Simulation summary

Calculations on a neutral Ti(V) center in AlVTi5C3 (space group R3m) (cell size N_atoms = 40) with DFT (PBEsol) (remark: doubtful) yield a total spin moment m_s of the cell of 0.000 μ_B and a largest atomic spin magnetic moment of 0.000 μ_B. Calculations on Co2Mn3 (space group C2/c) with PET-OMat-S (machine-learned potential) yield a volume of 11 Å³/atom. Calculations on an In(Mg) center (site 2 of 2) in Zn4Mg3O7 (space group Imm2) (substitution level 1/6) with r2SCAN meta-GGA yield an a-axis length of 3.262 Å, a length of lattice vector b of 22.80 Å, a unit-cell parameter c of 4.581 Å, a mean distance between the dopant and its 4 nearest neighbours of 2.107 Å and a relative change in volume per atom of 3.063 %. Calculations on a neutral V(Se) center (next to 1 Sn and 2 Ti) in a sheet of SnTi2ZrSe8 (cell size N_atoms = 24) with r2SCAN meta-GGA (remark: doubtful) yield an E_vac − E_VBM of 5.8 eV. Calculations on CoRuSc2 (space group P4/mmm) with DFT (PBEsol) yield a heat of formation of -0.4 eV per atom. With r2SCAN meta-GGA, we obtain for the (110) MnTlCs2Cl6 surface (space group Fm-3m) (d_slab = 11.2 Å) a work function Φ of 5.6 eV. Calculations on a neutral In(Sn) center (5-fold site) in Sn3InRh4La2 (space group P-4m2) (supercell size: 30 atoms, reference: pure elements) with PET-MAD-S 1.6 (machine-learned potential) yield an E_form of 0.6 eV. Calculations on the (11-20) Cu2RhBa surface (space group R3m) (d_slab = 4.3 Å) with PET-OMat-S (machine-learned potential) yield a surface energy per unit area of 0.9 J m⁻².